DFT results

1T-PtSe2 (space group P-3m1), +0.5% uniaxial strain along [11-20]; r2SCAN+D3(BJ); lowest q = 0 optical phonon frequency ν_opt (minus sign if imaginary): 175.5 cm-1
PtCoZnGa (space group F-43m, #216); MACE-MPA-0 (machine-learned potential) (remark: not the ground state; without LO-TO splitting); highest-frequency Γ mode without LO–TO splitting: 188 cm-1